Calculated properties

PBEsol gives Mg2AsCl (No. 156) (under -1.2% of biaxial strain in the (0001) plane (on the ordered crystal's own axes)) a lattice parameter a of 3.984 Å and a unit-cell parameter c of 6.536 Å.

rev-vdW-DF2 predicts that substitutional Br on the Se site (next to 3 Zr) in HfZrSe4 (No. 164) (under +1.5% of biaxial strain in the (0001) plane, 25% Br) has a lattice parameter a of 3.784 Å, a unit-cell parameter c of 12.45 Å, an average distance from the impurity site to the 3 nearest atoms of 2.815 Å and a relative variation of the volume per atom of 1.571 %.

PBEsol gives substitutional In on the Au site (next to 8 Au and 4 Pt) in PtAu (No. 123) (1 in 12) a lattice parameter a of 2.828 Å, a unit-cell parameter c of 12.07 Å, an average distance from the impurity site to the 12 nearest atoms of 2.864 Å and a relative variation of the volume per atom of 0.642 %.

PBE predicts that substitutional P on the Ge site (next to 4 Ge) in SnGe2 (No. 164) (1 in 16) has a lattice parameter a of 4.305 Å, a unit-cell parameter c of 10.43 Å, an average distance from the impurity site to the 4 nearest atoms of 2.529 Å and a relative variation of the volume per atom of -0.056 %.

PBE predicts that substitutional B on the Ga site in GaAlN2 (No. 156) (1 in 9) has a lattice parameter a of 3.138 Å, a unit-cell parameter c of 5.085 Å, an average distance from the impurity site to the 4 nearest atoms of 1.663 Å and a relative variation of the volume per atom of -3.344 %.

rev-vdW-DF2 gives W3MoSe5Te3 (No. 156) a lattice parameter a of 3.388 Å and a unit-cell parameter c of 26.91 Å.

r2SCAN predicts that a substitutional Al impurity in Si (6.25% Al) has a lattice parameter a of 5.471 Å, an average distance from the impurity site to the 4 nearest atoms of 2.413 Å and a relative variation of the volume per atom of 1.722 %.

r2SCAN predicts that In2AlP3 (No. 9) has a lattice parameter a of 12.18 Å, a b-axis lattice constant of 7.030 Å, a unit-cell parameter c of 7.796 Å, a mass per unit volume of 4.068 g/cm³, a mean nearest-neighbour distance of 2.425 Å and a β angle of the conventional unit cell of 121.2 °.

r2SCAN predicts that PbSnO3 (No. 63) has a lattice parameter a of 3.206 Å, a b-axis lattice constant of 11.12 Å, a unit-cell parameter c of 7.907 Å, a mass per unit volume of 8.807 g/cm³, a mean nearest-neighbour distance of 2.160 Å and a closest atom–atom distance of 2.095 Å. As measured, PbSnO3 (phase not stated) has a density of 8.1 g/cm³.

PBE predicts that SnSiGe2 (No. 156) has a lattice parameter a of 4.180 Å and a unit-cell parameter c of 20.51 Å.

PBEsol predicts that Co substituting for Fe in FePd (R-3m) (1 in 16) has a lattice parameter a of 2.668 Å, a unit-cell parameter c of 12.85 Å, an average distance from the impurity site to the 12 nearest atoms of 2.643 Å and a relative variation of the volume per atom of -0.220 %.

PBEsol gives substitutional Bi on the Te site in Pb3Se2Te (No. 164) (under -1.5% of biaxial strain in the (0001) plane ({111} on the underlying cubic axes), 1 in 4) a lattice parameter a of 4.324 Å, a unit-cell parameter c of 10.95 Å, an average distance from the impurity site to the 6 nearest atoms of 3.156 Å and a relative variation of the volume per atom of -0.062 %.

PBE+D3(BJ) gives LiTa2S4 (P-3m1) a lattice parameter a of 3.315 Å, a unit-cell parameter c of 12.16 Å, a mass per unit volume of 7.129 g/cm³, a mean nearest-neighbour distance of 2.470 Å and a mean interlayer distance of 12.16 Å.

r2SCAN predicts that substitutional Si on the Al site (site 2 of 3) in GaAl3O6 (No. 1) (1 in 9) has a lattice parameter a of 2.906 Å, a b-axis lattice constant of 5.733 Å, a unit-cell parameter c of 6.158 Å, an average distance from the impurity site to the 6 nearest atoms of 1.831 Å and a relative variation of the volume per atom of 0.344 %.

PBEsol predicts that Ga5AlP6 (No. 6) has a lattice parameter a of 6.663 Å, a b-axis lattice constant of 3.850 Å and a unit-cell parameter c of 9.425 Å.

r2SCAN predicts that substitutional O on the F site in cubic CaF2 (1 in 16) has a lattice parameter a of 5.462 Å, an average distance from the impurity site to the 4 nearest atoms of 2.382 Å and a relative variation of the volume per atom of 0.633 %.